formula	symmetry	functional	result
copper(III) fluoride	#167	r2SCAN	elongation of the Wulff polyhedron 1.04; flatness of the Wulff polyhedron 1; area fraction of the dominant facet family in the Wulff shape 47 %; mean surface energy of the equilibrium morphology 0.88 J/m2; E_form (5 nm NP) -1.584 eV per atom; degree of sphericity of the equilibrium crystal habit 0.93
SbSc₅Se₅	#12	r2SCAN	elongation of the Wulff polyhedron 1.03; flatness of the Wulff polyhedron 1.2; area fraction of the dominant facet family in the Wulff shape 38 %; mean surface energy of the equilibrium morphology 0.47 J/m2; E_form (5 nm NP) -1.662 eV per atom; degree of sphericity of the equilibrium crystal habit 0.81
B₈Hf₅PbSn	#187	r2SCAN	elongation of the Wulff polyhedron 1; flatness of the Wulff polyhedron 7.77; area fraction of the dominant facet family in the Wulff shape 78 %; mean surface energy of the equilibrium morphology 0.77 J/m2
rocksalt manganese mononitride	-	r2SCAN	elongation of the Wulff polyhedron 1; flatness of the Wulff polyhedron 1; area fraction of the dominant facet family in the Wulff shape 100 %; mean surface energy of the equilibrium morphology 0.98 J/m2; E_form (5 nm NP) -0.504 eV per atom
Pd₂Sr₁₃	#2	r²SCAN+rVV10	elongation of the Wulff polyhedron 1.11; flatness of the Wulff polyhedron 1.02; area fraction of the dominant facet family in the Wulff shape 14 %; mean surface energy of the equilibrium morphology 0.46 J/m2; E_form (5 nm NP) -0.003 eV per atom
Al₆C₉Sb₂TlZr₆	#164	r²SCAN+rVV10	elongation of the Wulff polyhedron 1; flatness of the Wulff polyhedron 5.21; area fraction of the dominant facet family in the Wulff shape 74 %; mean surface energy of the equilibrium morphology 0.75 J/m2; E_form (5 nm NP) -0.470 eV per atom; degree of sphericity of the equilibrium crystal habit 0.59
In₆IrO₁₂	#148	r2SCAN	elongation of the Wulff polyhedron 1; flatness of the Wulff polyhedron 1.28; area fraction of the dominant facet family in the Wulff shape 59 %; mean surface energy of the equilibrium morphology 0.98 J/m2; E_form (5 nm NP) -1.488 eV per atom; degree of sphericity of the equilibrium crystal habit 0.87
BaLa₅Te₈	#82	r²SCAN+rVV10	elongation of the Wulff polyhedron 1.01; flatness of the Wulff polyhedron 1; mean surface energy of the equilibrium morphology 0.65 J/m2; E_form (5 nm NP) -1.744 eV per atom; degree of sphericity of the equilibrium crystal habit 0.97